{"formula": "Mg2Zn4Se4TeS", "sg": "Cm", "xc": "PBEsol", "remark": "without LO-TO splitting", "top zone-centre optical mode [cm⁻¹]": 328}
{"formula": "NbWSiC3", "sg": "P3m1", "case": "+1.6% biaxial strain in the (10-10) plane", "xc": "LDA", "average volume per atom [Å3/atom]": 12.2}
{"formula": "SnSr2S3", "sg": "C2/c", "xc": "rev-vdW-DF2", "theoretical E_g [eV]": 2.03}
{"formula": "AlInHf4", "sg": "P-6m2", "case": "constrained to the Sc4InAl lattice", "xc": "HSE06", "density of electronic states g(E) within roughly 0.2 eV on either side of the Fermi level [states/eV per atom]": 0.710}
{"formula": "ZnGeS3", "sg": "R-3", "xc": "HSE06", "enthalpy of formation [eV/atom]": -0.41}
{"formula": "zinc aluminate spinel", "sg": "Fd-3m", "case": "uniaxial [110] strain of -2.25%", "xc": "PET-OMAD-S (machine-learned potential)", "strain energy [meV per atom]": 4.264, "uniaxial tensile stress (negative in compression) [GPa]": -6.348}
{"formula": "FeLaBa2O6", "sg": "Fm-3m", "xc": "MACE-MPA-0 (machine-learned potential)", "remark": "not the ground state", "lowest Γ-point phonon frequency excluding acoustic modes (imaginary reported as negative) [cm⁻¹]": 25.94}
{"formula": "MoPt2-type Pt2W", "case": "+3% equibiaxial strain in (001), other strain components zero", "xc": "HSE06", "remark": "without LO-TO splitting", "top zone-centre optical mode [cm⁻¹]": 181}
{"formula": "CdZnPt8Co2", "sg": "I4/mmm", "xc": "PBEsol", "lowest Γ-point phonon frequency excluding acoustic modes (imaginary reported as negative) [cm⁻¹]": 57.65}
{"formula": "MoTa2CB2", "sg": "Pm", "xc": "HISS", "theoretical E_g [eV]": 0.00}
{"formula": "ZnSc2La", "sg": "P4/mmm", "xc": "AM05", "lowest Γ-point phonon frequency excluding acoustic modes (imaginary reported as negative) [cm⁻¹]": 89.47}
{"formula": "CdZn2SSe2", "sg": "Cm", "case": "+2% uniaxial strain along [100]", "xc": "rev-vdW-DF2", "average volume per atom [Å3/atom]": 24.3}
{"formula": "SnCdHgZnS4", "sg": "Pm", "xc": "BEEF-vdW", "remark": "without LO-TO splitting", "top zone-centre optical mode [cm⁻¹]": 293}
{"formula": "NaK5O2Po", "sg": "P4/mmm", "xc": "r²SCAN+D3(BJ)-ATM", "remark": "without LO-TO splitting", "top zone-centre optical mode [cm⁻¹]": 433}
{"formula": "Bi2Se2IBr", "sg": "Pm", "case": "uniaxial [001] strain of +0.8%", "xc": "LDA", "average volume per atom [Å3/atom]": 31.4}
{"formula": "AlPtCoMn", "sg": "F-43m", "xc": "PBEsol", "magnetic moment [μB per atom]": 1.25}
{"formula": "Ta2ZnCaN2O4", "sg": "I-42m", "xc": "MACE-MPA-0+D3(BJ) (machine-learned potential)", "enthalpy of formation [eV/atom]": -2.04}
{"formula": "HgMgSi2As4", "sg": "I-4", "xc": "PBEsol", "average volume per atom [Å3/atom]": 23.5}
{"formula": "TcKRb2O4", "sg": "I-4", "case": "under an applied pressure of 2.5 GPa", "xc": "r²SCAN", "unit-cell edge length a [Å]": 6.349, "lattice parameter c [Å]": 7.419, "crystallographic density D_x [g/cc]": 4.131, "mean nearest-neighbor separation [Å]": 2.144, "shortest Rb–X distance (X in the first shell) [Å]": 2.722, "distance from rubidium to the furthest atom in its first coordination sphere [Å]": 2.830}
{"formula": "RhMoNb6", "sg": "Cmmm", "xc": "HSE06", "lowest Γ-point phonon frequency excluding acoustic modes (imaginary reported as negative) [cm⁻¹]": 142.8}
{"formula": "CdV2Cl6", "sg": "C2/m", "xc": "LDA", "remark": "not the ground state", "m_e* [m_0]": 0.54}
{"formula": "PtCaSr2Ba", "sg": "P4/mmm", "xc": "r²SCAN", "crystallographic density D_x [g/cc]": 4.249, "mean nearest-neighbor separation [Å]": 3.216, "unit-cell edge length a [Å]": 6.070, "lattice parameter c [Å]": 5.810, "Pt-site bond length averaged over the 6 nearest neighbours [Å]": 2.992}
{"formula": "CaSrO4", "sg": "C2/m", "xc": "r²SCAN", "unit-cell edge length a [Å]": 6.162, "b-axis length [Å]": 4.777, "lattice parameter c [Å]": 5.593, "crystallographic density D_x [g/cc]": 3.871, "mean nearest-neighbor separation [Å]": 1.799, "mean bond length at the Sr site for 8-fold coordination [Å]": 2.540}
{"formula": "HfV3B8", "sg": "P6/mmm", "xc": "PET-OMat-S (machine-learned potential)", "G_VRH [GPa]": 230.1, "modulus of elasticity (Hill average) [GPa]": 533.2, "elastic constant C11 [GPa]": 626.0, "elastic constant C12 [GPa]": 100.6, "elastic constant C13 [GPa]": 115.1, "elastic constant C33 [GPa]": 451.9}